## Cl/Mo(100) at a coverage of 1.3 atoms/nm², recoil ejection of Cl from the surface, 4.892 eV primary knock-on atom Cl in the topmost position, 2 Cl–Mo bonds to the slab, directed along the normal toward vacuum, 0.79 nm² cell, 0 K, one simulation
r2SCAN molecular dynamics results
remark: the fragment may still share charge with the slab where its flight was stopped
peak retarding force on the recoiling chlorine atom: 2.10 eV/Å
height of the Cl atom above its initial position when the force peaks: 0.69 Å
ejection angle from the surface normal as the Cl clears the surface: 0 deg
tangential kinetic energy of the chlorine atom as it breaks free of the surface: 0.00 eV
slab kinetic energy at the moment of Cl escape: 0.05 eV
greatest atomic displacement in the substrate at the instant the recoiling Cl escapes: 0.06 Å

## Ta$_{3}$N$_{5}$ in the amorphous state, reaction Ta-N + H2 → Ta-H + H-N of one molecule with one Ta-N bond, at one 2.2 Å bond picked for a low transition state and for a low product, with the attacked Ta bonded to 6 N, and the leaving N to 3 Ta at angles of 94° and 172° to the bond, at the transition state
r2SCAN+rVV10 results
remark: a learned potential made the glass; the attacked bond doesn't fully break
net atomic charge on the attacked Ta (Bader): 2.57 e
net Bader charge on the departing N: -1.44 e
Bader charge of the molecule-derived attacking H: -0.31 e
Bader charge on the transferred H atom: 0.22 e

## wz-AlN:Ga,Lu with 16.7% Ga and 16.7% Lu as percentages of all cation sites, 0 GPa, one Al$_{32}$Ga$_{8}$Lu$_{8}$N$_{48}$ quasirandom supercell, spatially uniform +P to −P switching through P6_3/mmc
r2SCAN+rVV10 results
remark: this method missed its lab check; real films switch at far lower fields
intrinsic coercive field for forward switching, from the steepest slope of the energy path: 27.5 MV/cm
intrinsic coercive field for backward switching, from the steepest slope of the energy path: 27.8 MV/cm

## added Rh atom in a-In$_{2}$O$_{3}$, defect charge +3, E$_{F}$ at mid-gap, mean over cells (lowest-energy site in each)
PBEsol on r2SCAN geometries results
remark: not checked against measurements; a learned potential made the glass; charge or spin leaves the guest in some cells; this method may prefer other sites
solution energy referenced to bulk Rh: -2.00 eV
solution energy relative to a free Rh atom: -8.67 eV

## amorphous In-Ga oxide (In:Ga = 1:2), Ga atom (bonded to 4 O; 3.10 Å from the defect) at an O vacancy (charge +2; the missing O was bonded to 3 Ga; nearest metals Ga at 1.9 Å, Ga at 2.1 Å, Ga at 2.4 Å, Ga at 3.1 Å and In at 3.3 Å)
r²SCAN results
remark: not checked against measurements; a learned potential made the glass; without the cell's charged background, about 0.2 eV higher per unit of positive charge; with the core hole its sign may differ
initial-state Ga 1s core-level shift (CLS) from the mean Ga binding energy in the defect-free film: 0.09 eV
initial-state Ga 1s core-level binding energy shift relative to the same atom in the defect-free structure: 0.11 eV

## α-AlF$_{3}$(01$\bar{1}$2) with an added AlF$_{3}$ monomer, reaction Al* + CH3CN(g) → Al(CH3CN)* at the added Al atom (originally bonded to 5 F), 1.92 nm² supercell
HSE06-D3(BJ)//r2SCAN+rVV10 results
remark: not checked against measurements; a state may be metastable
ΔE$_{uptake}$ of the ligand: -0.77 eV

## amorphous In-Ga-Zn oxide (In:Ga:Zn = 1:4:1), Ga atom (neighbours O at 1.82, 1.86 and 1.95 Å; nearest metal Zn at 2.62 Å; 3.17 Å from the defect) with the most spin in its sphere at an O vacancy holding one H (charge 0; as H on metal; the missing O was bonded to 1 In, 1 Ga and 1 Zn; nearest metals Zn at 2.3 Å, Ga at 2.4 Å, In at 2.6 Å, Ga at 2.9 Å and Zn at 3.1 Å)
HSE06 on r2SCAN geometries results
remark: not checked against measurements; a learned potential made the glass; this method's Ga and In couplings were 30 to 70% too small in two measured radicals; the isotropic part lacks core polarization; this form is never the stable one in HSE06
a$_{iso}$ for ⁶⁹Ga: 2408 MHz
⁶⁹Ga hyperfine tensor principal component with the smallest absolute value: 2338 MHz
intermediate-magnitude ⁶⁹Ga A-tensor principal component: 2345 MHz
⁶⁹Ga HFC tensor principal value of greatest magnitude: 2541 MHz

## amorphous InGaZnO4 of low density (5.53 g/cm³), O atom (bonded to 1 In, 1 Ga and 2 Zn; 2.57 Å from the defect) at an O vacancy holding one H (charge -1; as H on metal; the missing O was bonded to 3 In and 1 Zn; nearest metals Zn at 2.1 Å, In at 2.3 Å, In at 2.5 Å, In at 2.5 Å and In at 2.8 Å)
r²SCAN results
remark: not checked against measurements; a learned potential made the glass; it may ionize in a larger cell; metals trap two of the electrons, and in HSE06 such forms are almost never as stable as charge +1; without the cell's charged background, about 0.2 eV higher per unit of positive charge; with the core hole its sign may differ
initial-state O 1s core-level shift (CLS) from the mean O binding energy in the defect-free film: -0.12 eV
initial-state O 1s core-level binding energy shift relative to the same atom in the defect-free structure: -0.04 eV

## aqueous-phase hydrolysis of the Si-O linkage by H$_{3}$O⁺ in the Si(OSiH$_{3}$)(OH)$_{2}$-OSiH$_{3}$ cluster representing SiO$_{2}$, 1 extra explicit H2O, etchant concentration 1 mol/L, stepwise via adduct
B3LYP-D4/C-PCM results
remark: this method missed its lab check; with so few waters the barrier may be far off
Gibbs free energy increase at 25 °C between the two points that define the ωB97M-V barrier: 89.1 kJ/mol

## cubic Sc$_{2}$O$_{3}$, Al on the Sc site, site 8a, first coordination shell 6 × O, average site–O distance 2.12 Å
r²SCAN results
d$_{NN}$(Al–O) at q = +2: 1.87 Å
Al off-site displacement, q = +2: 0.18 Å

## InP (F$\bar{4}$3m, no. 216), phosphorus vacancy in the core of the 90° P-core Shockley partial, Burgers vector 1/6⟨112⟩, line along ⟨110⟩, glide plane (111), core structure: glide set, with the double-period reconstruction, one defect per 16.7 Å of line
HSE06 on r2SCAN geometries results
remark: the same calculation in r2SCAN missed its lab check in Si; includes the potential of a charged line, which depends on the cell; a neighbour fills the vacancy at the core or in the bulk
dislocation binding energy for a Fermi level 0.55 eV above the valence band maximum, positive if attractive: 1.17 eV
dislocation binding energy for a Fermi level 1.35 eV above the valence band maximum, positive if attractive: 2.27 eV

## wurtzite GaN (P63mc), Sc on Ga's site next to Zn on Ga's site, charge 0, spin 1/2, about Cs symmetry, nucleus: Sc with 4 N at 2.06 Å, part of the defect, 5.05 Å from the atom with the most spin
DD-PBE0 on HSE06 geometries results
remark: transition-metal guests' couplings missed their lab check
isotropic ⁴⁵Sc hyperfine coupling constant A$_{iso}$: 11.5 MHz
anisotropic hyperfine constant b of ⁴⁵Sc (A∥ = a + 2b): 2.89 MHz